First-principles data

Calculations on Cd$_{2}$ZnHg$_{3}$S$_{3}$Se$_{3}$ (#8) with GGA-PBEsol yield a reflectance at 589 nm of 29.05 %, a refractive index at 589 nm of 3.147, an extinction coefficient at 589 nm of 0.738, a refractive index at 193 nm of 2.110 and an extinction coefficient at 193 nm of 1.535. With N12, we obtain for a neutral Ge vacancy in YCoGe (P4/nmm) (24-atom cell, from the pure elements) (remark: doubtful: it includes the strain energy of another functional's geometry) a formation energy of 3.54 eV. With HSE06 hybrid DFT, we obtain for a (110)-oriented slab of ScHfZn$_{2}$ (approximately 9 Å thick, with Y on the outermost Hf sites) a density of states within about 0.2 eV of the Fermi level of 0.770 states/eV per atom. With PBEsol+DMFT, we obtain for TaCoCuAl (#216) a largest lasting moment of a d shell in the paramagnet of 0.148 μB and a largest instantaneous moment of a d shell of 1.426 μB. With PET-OMat-S (machine-learned potential), we obtain for CaMg$_{2}$Au$_{3}$ (#123) a bulk modulus of 65 GPa. With r2SCAN+rVV10, we obtain for a 2D sheet of NiV$_{2}$F$_{12}$ (#2) (2L) a mean distance to the nearest neighbour of 1.791 Å, a height between the outermost atoms of 15.01 Å and a mean spacing of the layers of 8.045 Å. With HSE06 hybrid DFT, we obtain for Y$_{4}$Ni$_{2}$Ru$_{2}$Ga (#8) (remark: doubtful: it includes the strain energy of another functional's geometry) an energy of mixing from Y4Ni4Ga and Y4Ru4Ga in the C2/m structure of -22.98 meV/atom. With SCAN, we obtain for Se (Pm-3m) a density of states within about 0.4 eV of the Fermi level of 0.504 states/eV per atom. With DFT-LDA, we obtain for the (110) surface of RuNi4 (I4/m) (4.0 Å film) a calculated band gap of 0.00 eV. With N12, we obtain for a (10-11) film of SiO2 (about 14 Å thick, with S for the outermost O) an ionization energy of 6.31 eV. Calculations on ordered In$_{0.4}$Al$_{0.6}$N (#5) with r2SCAN meta-GGA yield a volume of 12.2 Å³ per atom. Calculations on a lead dopant on a titanium site (site 2 of 2) in Th2S3-type dititanium trioxide (substitution level 1/16) with HSE06 hybrid DFT yield a calculated widest gap near the Fermi level of 0.706 eV, a calculated gap between filled and empty levels of 0.706 eV, a net spin moment of the cell of 0.000 μB and a largest spin moment on one atom of 0.657 μB. Measurements on undoped Ti2O3 (α, R-3c) find a band gap of 0.1 eV (approximate value).